Calculated properties

Task: estimate the HISS result for a defect pair of a Ti substitutional on Si and a C substitutional on Si (Ti(Si)–C(Si)) in beta-trisilicon tetranitride (net spin 1 μB at charge +1 and 0 μB at charge 0, in a metastable form at charge +1) (remark: this method missed its lab check).
Answer: (+/0) level relative to the valence band maximum 0.50 eV and (+/0) level's depth below the conduction band minimum 6.13 eV

Task: estimate the rev-vdW-DF2 result for Bi substitutional at the Mo site of freestanding single-layer 2H-MoSe2 (remark: such values missed their lab check).
Answer: (+/0) level relative to the valence band maximum -0.02 eV, (+/0) level's depth below the conduction band minimum 1.51 eV, absolute (+1/0) transition level (vacuum level = 0) -5.55 eV, (0/-) level relative to the valence band maximum 0.75 eV, (0/-) level's depth below the conduction band minimum 0.74 eV and absolute (0/-1) transition level (vacuum level = 0) -4.78 eV

Task: estimate the DD-r2SCAN result for a defect pair of Zn on the Ga site and a N substitutional on O (Zn(Ga)–N(O)) in monoclinic indium gallium zinc oxide (space group P2/m, monoclinic) (with its cations ordered, on the O site with 2 Ga + 2 Zn neighbours at a mean 1.99 Å, net spin 2 μB at charge +2 and 1 μB at charge +1, in a metastable form at charge +1) (remark: one charge is never the lowest (negative U)).
Answer: (2+/+) level relative to the valence band maximum 2.49 eV and (2+/+) level's depth below the conduction band minimum 1.59 eV

Q: What does DD-r2SCAN give for the Si–vacancy pair (V(Ge)–Si(Ge)) in germanium (net spin 2 μB at charge -2 and 1 μB at charge -3) (remark: the spin is unsure; the pair isn't bound at some charges; depends on the cell's size)?
A: The (2-/3-) level relative to the valence band maximum is 0.55 eV and the (2-/3-) level's depth below the conduction band minimum is 0.15 eV.

Task: estimate the r2SCAN+rVV10 with HSE06 band edges + a hydrogenic model with r2SCAN's band mass result for Sn on Al's site in GaAlSb2 (space group P-4m2) (an ordered alloy) (remark: spin-orbit coupling matters here, and is left out; not converged with the cell's size; this method missed its lab check).
Answer: (+/0) level relative to the valence band maximum 1.08 eV and (+/0) level's depth below the conduction band minimum 0.01 eV

Task: estimate the DD-r2SCAN result for a defect pair of interstitial F and a P substitutional on N (F(i)–P(N)) in gallium mononitride (net spin 1 μB at charge +2 and 0 μB at charge +1, in a metastable form at charge +1) (remark: it has rearranged away from the named sites; one charge is never the lowest (negative U)).
Answer: (2+/+) level relative to the valence band maximum 1.88 eV and (2+/+) level's depth below the conduction band minimum 1.81 eV

Q: What does DD-RSH-CAM give for Pd on Ba's site in rhombohedral BaTiO3 (space group R3m) (remark: less sure for a partly filled d or f shell)?
A: The (-/2-) level relative to the valence band maximum is 4.35 eV and the (-/2-) level's depth below the conduction band minimum is 0.85 eV.

Task: estimate the DD-RSH-CAM result for interstitial Pt (Pt(i)) in zircon (ZrSiO4) (remark: a lower state may be missing; spin-orbit coupling matters here, and is left out; less sure for a partly filled d or f shell; a charge may not be stable; this method missed its lab check).
Answer: (+/0) level relative to the valence band maximum 4.22 eV and (+/0) level's depth below the conduction band minimum 3.78 eV

Q: What does HSEsol give for a defect pair of interstitial H and an Al substitutional on Ge (H(i)–Al(Ge)) in alpha-quartz germanium(IV) oxide (in its lowest form at each charge) (remark: not checked against measurements)?
A: The (+/0) level relative to the valence band maximum is 0.59 eV, the d(ET − EV)/dp, +1/0 level is 27 meV/GPa and the pressure coefficient of the (+1/0) transition level relative to the conduction band, as depth below the CBM is 17 meV/GPa.

Q: What does r2SCAN+rVV10 give for a vacancy of Mo beside O on Te's site in free-standing monolayer 2H-MoTe2 (remark: such values missed their lab check)?
A: The (-/2-) level relative to the valence band maximum is 1.36 eV, the (-/2-) level's depth below the conduction band minimum is -0.19 eV and the absolute (-1/-2) transition level (vacuum level = 0) is -3.72 eV.

Q: What does HISS give for Ga on Al's site next to a vacancy of N in wurtzite AlN (space group P63mc) (net spin 1 μB at charge +2 and 0 μB at charge +1) (remark: this method missed its lab check)?
A: The (2+/+) level relative to the valence band maximum is 1.38 eV and the (2+/+) level's depth below the conduction band minimum is 5.24 eV.

Q: What does DFT-HSE06 give for Si on the Hf site (Si(Hf)) in tetragonal hafnium(IV) silicate (space group I4_1/amd, tetragonal) (net spin 0 μB at charge 0 and 1 μB at charge -1)?
A: The (0/-) level relative to the valence band maximum is 5.20 eV and the (0/-) level's depth below the conduction band minimum is 2.04 eV.

Task: estimate the DFT-HSE06 result for Hf on Ga's site in Ga7AlAs8 (space group F-43m) (an ordered alloy, on the 24g site with 4 As neighbours at a mean 2.46 Å) (remark: spin-orbit coupling matters here, and is left out; less sure for a partly filled d or f shell; this method missed its lab check).
Answer: (+/0) level relative to the valence band maximum 1.32 eV and (+/0) level's depth below the conduction band minimum 0.17 eV

Task: estimate the G0W0@r2SCAN + r2SCAN relaxation energies result for Gd on C's site in Si2CN4 (space group Aea2) (remark: a charge may not be stable; the host's gap may be too narrow; not converged with the cell's size; not checked against measurements; 4f levels left out).
Answer: (2+/+) level relative to the valence band maximum 2.28 eV and (+/0) level relative to the valence band maximum 2.58 eV

Task: estimate the DFT-r2SCAN result for Ge on Si's site next to interstitial H in α-quartz SiO2 (space group P3221) (net spin 1 μB at charge 0 and 0 μB at charge -1) (remark: it has rearranged away from the named sites; one charge is never the lowest (negative U); this method missed its lab check).
Answer: (0/-) level relative to the valence band maximum 3.67 eV and (0/-) level's depth below the conduction band minimum 2.93 eV

Task: estimate the G0W0@r2SCAN + r2SCAN relaxation energies result for Bi on Ca's site in CaF2 (space group Fm-3m) (remark: spin-orbit coupling matters here, and is left out; an unsure finite-size correction; the host's gap may be too narrow; not converged with the cell's size; not checked against measurements).
Answer: (2-/3-) level relative to the valence band maximum 9.49 eV

Task: estimate the DFT-HSE06 result for interstitial Au (Au(i)) in bixbyite dysprosium sesquioxide (remark: a lower state may be missing; spin-orbit coupling matters here, and is left out; the carriers may be the host's own; less sure for a partly filled d or f shell; a charge may not be stable; the host's gap may be too narrow; this method missed its lab check).
Answer: (4+/3+) level relative to the valence band maximum 0.10 eV and (4+/3+) level's depth below the conduction band minimum 5.36 eV

Q: What does r2SCAN with HSE06 band edges give for a Ge substitutional on Mg (Ge(Mg)) in cubic ordered Mg0.125Zn0.875Se (space group F-43m, cubic) (an ordered alloy) (remark: the host's gap may be too narrow)?
A: The (2+/+) level relative to the valence band maximum is 1.16 eV, the (2+/+) level's depth below the conduction band minimum is 1.34 eV, the (+/0) level relative to the valence band maximum is 1.49 eV and the (+/0) level's depth below the conduction band minimum is 1.01 eV.

Q: What does DFT-HSE06 give for interstitial Pd (Pd(i)) in corundum-type gallium sesquioxide (remark: a lower state may be missing; less sure for a partly filled d or f shell; the host's gap may be too narrow; this method missed its lab check)?
A: The (3+/2+) level relative to the valence band maximum is 1.96 eV, the (3+/2+) level's depth below the conduction band minimum is 2.68 eV, the (2+/+) level relative to the valence band maximum is 3.31 eV, the (2+/+) level's depth below the conduction band minimum is 1.33 eV, the (+/0) level relative to the valence band maximum is 3.67 eV and the (+/0) level's depth below the conduction band minimum is 0.97 eV.

Task: estimate the DD-r2SCAN result for a Mg substitutional on Zr (Mg(Zr)) in monoclinic zirconium(IV) oxide (space group P2_1/c, monoclinic) (net spin 0 μB at charge 0 and 1 μB at charge -1) (remark: one charge is never the lowest (negative U)).
Answer: (0/-) level relative to the valence band maximum 1.85 eV and (0/-) level's depth below the conduction band minimum 4.16 eV

Task: estimate the DD-RSH-CAM result for interstitial Pd (Pd(i)) in wurtzite beryllium monoxide (remark: a lower state may be missing; less sure for a partly filled d or f shell; the host's gap may be too wide; this method missed its lab check).
Answer: (+/0) level relative to the valence band maximum 5.59 eV, (+/0) level's depth below the conduction band minimum 6.08 eV, (0/2-) level relative to the valence band maximum 8.87 eV, (0/2-) level's depth below the conduction band minimum 2.80 eV, (2-/4-) level relative to the valence band maximum 10.52 eV and (2-/4-) level's depth below the conduction band minimum 1.15 eV

Q: What does G0W0@r2SCAN + r2SCAN+rVV10 relaxation energies give for a Re substitutional on Cd (Re(Cd)) in wurtzite cadmium monosulfide (space group P6_3mc, hexagonal) (remark: spin-orbit coupling matters here, and is left out; less sure for a partly filled d or f shell; not converged with the cell's size; not checked against measurements)?
A: The (2+/+) level relative to the valence band maximum is 1.29 eV.

Task: estimate the r2SCAN+rVV10 with spin–orbit coupling result for Pt_ad on free-standing ML GaS (remark: an unsure charge correction; such values missed their lab check).
Answer: (-/2-) level relative to the valence band maximum 3.10 eV, (-/2-) level's depth below the conduction band minimum -0.30 eV and absolute (-1/-2) transition level (vacuum level = 0) -3.39 eV

Task: estimate the DFT-HSE06 result for a Ni substitutional on Hf (Ni(Hf)) in t-hafnium(IV) oxide (remark: less sure for a partly filled d or f shell; a charge may not be stable; the host's gap may be too narrow; this method missed its lab check).
Answer: (5+/4+) level relative to the valence band maximum 1.54 eV, (5+/4+) level's depth below the conduction band minimum 4.80 eV, (4+/3+) level relative to the valence band maximum 1.59 eV and (4+/3+) level's depth below the conduction band minimum 4.74 eV

Task: estimate the G0W0@r2SCAN + r2SCAN relaxation energies result for interstitial Ar in Zn4SeS3 (space group P-43m) (an ordered alloy) (remark: the carriers may be the host's own; a lower state may be missing; the host's gap may be too narrow; not converged with the cell's size; not checked against measurements).
Answer: (2+/0) level relative to the valence band maximum 1.23 eV

Task: estimate the DFT-HSE06 result for Pt on Zr's site in HfZrO4 (space group P-1) (an ordered alloy) (remark: spin-orbit coupling matters here, and is left out; less sure for a partly filled d or f shell; the carriers may be the host's own; a charge may not be stable; the host's gap may be too narrow).
Answer: (2+/+) level relative to the valence band maximum 0.32 eV and (2+/+) level's depth below the conduction band minimum 5.13 eV

Task: estimate the DFT-r2SCAN result for a zinc–selenium divacancy (V(Zn)–V(Se)) in zinc monoselenide (in its lowest form at each charge) (remark: not checked against measurements).
Answer: (0/2-) level relative to the valence band maximum 1.64 eV, d(ET − EV)/dp, 0/-2 level -132 meV/GPa and pressure coefficient of the (0/-2) transition level relative to the conduction band, as depth below the CBM 198 meV/GPa

Task: estimate the DFT-HSE06 result for a C substitutional on O (C(O)) in sapphire (aluminum(III) oxide) (remark: an unsure finite-size correction; the carriers may be the host's own; a charge may not be stable; the host's gap may be too narrow).
Answer: (6+/5+) level relative to the valence band maximum 0.30 eV and (6+/5+) level's depth below the conduction band minimum 7.82 eV

Task: estimate the DD-r2SCAN result for substitutional S (S(C)) in cubic carbon (space group Fd-3m, cubic) (net spin 0 μB at charge +2 and 1 μB at charge +1).
Answer: (2+/+) level relative to the valence band maximum 2.55 eV and (2+/+) level's depth below the conduction band minimum 3.04 eV

Q: What does DD-RSH-CAM give for Be on Sn's site in rutile SnO2 (space group P42/mnm) (remark: the host's gap may be too wide)?
A: The (2+/+) level relative to the valence band maximum is 1.66 eV and the (2+/+) level's depth below the conduction band minimum is 2.48 eV.

Task: estimate the DD-RSH-CAM result for a Ti substitutional on Sb (Ti(Sb)) in orthorhombic diantimony triselenide (on the 4c site with 5 Se neighbours at a mean 2.84 Å) (remark: a lower state may be missing; less sure for a partly filled d or f shell; this method missed its lab check).
Answer: (+/0) level relative to the valence band maximum 0.63 eV and (+/0) level's depth below the conduction band minimum 0.74 eV

Q: What does DFT-HSE06 give for interstitial Mo (Mo(i)) in monoclinic Al7BN8 (space group Cm, monoclinic) (an ordered alloy) (remark: a lower state may be missing; less sure for a partly filled d or f shell; the host's gap may be too narrow; this method missed its lab check)?
A: The (2+/+) level relative to the valence band maximum is 1.60 eV, the (2+/+) level's depth below the conduction band minimum is 3.44 eV, the (+/0) level relative to the valence band maximum is 2.28 eV, the (+/0) level's depth below the conduction band minimum is 2.76 eV, the (0/-) level relative to the valence band maximum is 4.09 eV and the (0/-) level's depth below the conduction band minimum is 0.96 eV.